Calculated properties

According to transition-state theory on rev-vdW-DF2//r²SCAN+rVV10 (no better than guessing on published processes), the initial uptake of bis(ethylcyclopentadienyl)ruthenium after the inhibitor 1,2,4-triazole (100 Pa; a layer with a one-molecule gap in each cell wherever it stays) on bare Ru(0001) surface versus an amorphous Si3N4 surface with 4.3 NH2 per nm² and 4.3 NH per nm² (partial pressure of the precursor: 10 Pa) (remark: this method missed its lab check on sticking probabilities; first steps on ideal surfaces, not a film's selectivity; one patch of a glass that a learned potential made; the slab has a lower form; this approach missed its lab check on selectivity; uptake on Ru(0001) may be too high; uptake on Si3N4 is rough) has a log10 of the uptake rate on Ru(0001) over that on Si3N4 (150 °C) of 24.2, a log10 of the uptake rate on Ru(0001) over that on Si3N4 (250 °C) of 19.9 and a log10 of the uptake rate on Ru(0001) over that on Si3N4 (350 °C) of 16.8.